Calculated properties

Q: What does B3LYP give for a neutral Cu interstitial in RbIrPoO6 (P312) (27-atom cell)?
A: The computed largest energy gap near the Fermi level is 0.822 eV, the computed energy of the lowest unoccupied state relative to the highest occupied state is 0.822 eV, the total spin moment m_s of the cell is 5 μB and the largest local magnetic moment (spin contribution) is 0.889 μB.

Task: estimate the hybrid DFT (HSE06) result for Hf_{Ti} in Ti₂Nb₂C₃N (R3̄m, #166) (1 in 8).
Answer: electronic density of states near the Fermi level (within about 0.4 eV) 0.273 states/eV per atom

Task: estimate the hybrid DFT (HSE06) result for Cd_{Ge} in thortveitite-type indium germanate (C2/m, #12) (1 in 6).
Answer: computed largest energy gap near the Fermi level 1.962 eV, computed energy of the lowest unoccupied state relative to the highest occupied state 1.962 eV, total spin moment m_s of the cell 2 μB and largest local magnetic moment (spin contribution) 0.741 μB
Experiment gives undoped In2Ge2O7 (C2/m) a band gap of 4.43 eV.

Task: estimate the hybrid DFT (HSE06) result for the (100) surface of Y2IrSi2 (P4/mbm) (12.9 Å film).
Answer: vacuum work function 3.41 eV

Task: estimate the RPA@r2SCAN result for Ti₄Mo₂NiRh intermetallic (P4/mmm, #123).
Answer: mixing energy relative to Ti₂MoNi and Ti₂MoRh in the Fm3̄m structure -17.64 meV per atom

Q: What does hybrid DFT (HSE06) give for double perovskite Sr₂LuBiO₆ (010) (5.9 Å film)?
A: The surface energy γ is 1.10 J/m².

Q: What does DFT (r2SCAN) give for the vanadium rhodium carbide V₂RhC (R3m, #160)?
A: The electronic density of states near the Fermi level (within about 0.2 eV) is 0.672 states/eV per atom and the mean Fermi velocity ⟨v_F⟩ is 2.859 10⁵ m/s.

Q: What does G0W0+BSE give for a 2D sheet of MgI₂ (magnesium iodide) (P3m1, #156) (1 layer)?
A: The E_B of the lowest-lying direct exciton is 1.263 eV and the energy of the lowest optically active exciton is 5.736 eV.

Q: What does DFT (LDA) give for the (010) surface of VMo₂ intermetallic (Cmcm, #63) (13.0 Å film)?
A: The vacuum work function is 4.77 eV.

Task: estimate the SCAN+rVV10 result for Ta2SiGe3 (Amm2) (remark: doubtful: it includes the strain energy of another functional's geometry).
Answer: formation energy -0.25 eV atom⁻¹

Q: What does DFT (PBEsol) give for the (100) surface of MoRh2 (Pnma) (7.1 Å film)?
A: The surface energy γ is 2.98 J/m².

Task: estimate the optPBE-vdW result for the (112̄0) surface of LaAuCu₂ intermetallic (R3m, #160) (4.3 Å film) (remark: doubtful: it includes the strain energy of another functional's geometry).
Answer: surface energy γ 1.08 J/m²